Computed values

Within GGA-PBE, the cesium lutetium magnesium telluride CsLuMgTe3 (Cmcm) is found to have a ΔH_f of -1.2 eV per atom.

cubic TbH3 was studied in GGA-PBE, where its ΔH_f equals -0.5 eV per atom.

Within r²SCAN, Rh3Zn4 (I4/mmm) is found to have a ΔH_f of -0.4 eV per atom.

BAsO4 (C222_1) was studied in HSE, where its ΔH_f equals -1.7 eV per atom.

Within r²SCAN, half-Heusler SnPdHf is found to have a ΔH_f of -0.8 eV per atom.

Within r²SCANh, zinc-blende GaN (F-43m) is found to have a ΔH_f of -0.7 eV per atom. In the lab, GaN (P63mc) shows a formation enthalpy of -37.7 kcal/mol (standard heat of formation extracted from N2 equilibrium pressure curve, equilibrium N2 pressure).

Within r²SCAN, κ-AlCo3C (Pm-3m) is found to have a ΔH_f of -0.1 eV per atom.

H3AsO4 (P1) (no spin) was studied in r²SCAN+rVV10, where its ΔH_f equals -1.1 eV per atom. As measured, H3AsO4 (phase not stated) has a formation enthalpy of -214.9 kcal/mol (291 K).

the magnesium nickel phosphide Mg2Ni12P7 (P-6) was studied in r²SCAN, where its ΔH_f equals -0.6 eV per atom.

V3BC (Cmcm) was studied in r²SCAN, where its ΔH_f equals -0.6 eV per atom.

Within GGA-PBE, intermetallic ZrNb5Sn2 (P-4m2) is found to have a ΔH_f of -0.2 eV per atom.

Within r²SCAN+rVV10, BaNiO2 (Cmcm) is found to have a ΔH_f of -2.1 eV per atom.

the lead tantalum oxide PbTa2O6 (P4/mmm) was studied in r²SCAN, where its ΔH_f equals -2.7 eV per atom.

Within r²SCAN+rVV10, CrPSe4 (C2/m) is found to have a ΔH_f of -0.4 eV per atom.

Within r²SCAN+rVV10, the potassium beryllium fluoride KBe2F5 (I4_1) is found to have a ΔH_f of -3.4 eV per atom.

Within r²SCAN+rVV10, the sodium tin oxide Na2Sn3O7 (C2/m) is found to have a ΔH_f of -1.9 eV per atom.

Within GGA-PBEsol, the chromium nitride Cr2N (P-3m1) is found to have a ΔH_f of -0.4 eV per atom. Measurements on Cr2N (P-31m) find a formation enthalpy of -131.8 kJ/mol (298.15 K).

V3SeI7 (P3m1) was studied in r²SCAN+rVV10, where its ΔH_f equals -0.7 eV per atom.

the rubidium lithium scandium chloride Rb2LiScCl6 (Fm-3m) was studied in r²SCAN+rVV10, where its ΔH_f equals -2.4 eV per atom.

the sodium gadolinium ruthenium phosphide NaGdRu4P4 (P4/mmm) was studied in r²SCAN, where its ΔH_f equals -0.9 eV per atom.

Hg7NiOF (C2/m) was studied in r²SCAN, where its ΔH_f equals -0.4 eV per atom.

the strontium chromium oxide Sr2CrO3 (Immm) was studied in r²SCAN+U, where its ΔH_f equals -2.7 eV per atom.

Within GGA-PBE, GaKSiO4 (P6_3) is found to have a ΔH_f of -2.3 eV per atom.

Within r²SCAN, the sodium iridium sulfide NaIrS2 (P-3m1) is found to have a ΔH_f of -0.9 eV per atom.